DFT results

1. InGaAlN3 (P3m1), at 5 GPa: LDA mean atomic volume 11.7 Å³ per atom